crystal; symmetry; case; theory; remark; surface energy [J m⁻²]
ZrMn6Ge6; P6/mmm; (20-21) surface; RPBE; -; 1.46
Cr4GaAlC2(0001) surface; P-6m2; -; r2SCAN; -; 2.31
Y2AsO; R-3m; (10-14) surface; r2SCAN+rVV10; -; 0.82
Sc16MgCo24Ir7; C2/m; (100) surface; r2SCAN; -; 2.00
Mg5Rh6Ge(123) surface; Immm; -; r2SCAN; -; 1.74
Ta3W5(110) surface; Im-3m; -; r2SCAN; -; 3.24
Ca3Pd2Ga9; Immm; (013) surface; r2SCAN; -; 1.05
CuHgTe2; I-42d; (100) surface; r2SCAN+rVV10; -; 0.46
Li3CuO3(001) surface; P42/mnm; -; r2SCAN+rVV10; -; 0.87
Cd2TeSe(103) surface; I-42d; -; r2SCAN; -; 0.45
Rb2HgSnS4(100) surface; C2; -; r2SCAN; -; 0.21
LiNbO3-type magnesium metastannate(11-26) surface; -; -; r2SCAN; may be polar; 1.88
ScNi2Al; Fm-3m; (111) surface, no spin; r2SCAN; -; 1.86
ZrPd6Bi(001) surface; P4/mmm; -; r2SCAN; -; 1.04
Sc2FeIr5B2(211) surface; P4/mbm; -; r2SCAN; -; 2.46
Pr2ScSi2(111) surface; P4/mbm; -; r2SCAN; -; 1.33
MnFe3O5(132) surface; Cmcm; -; r2SCAN+U+rVV10; -; 1.31
Sr3CaHf4O12(101) surface; Pm; -; r2SCAN; -; 1.33
Ga2AlP3(116) surface; I-4m2; -; r2SCAN; -; 0.96
Fe3NiSi(110) surface; P213; -; r2SCAN; -; 2.25
Ta4MoS10(001) surface; Cmcm; -; r2SCAN+rVV10; -; 0.19
MgGa2Te4; I-4; (101) surface; r2SCAN; may be polar; 0.38
Ag2BeSnTe4(112) surface; I-42m; -; r2SCAN+rVV10; -; 0.42
ZnInGeAs3(130) surface; C2221; -; r2SCAN; -; 0.62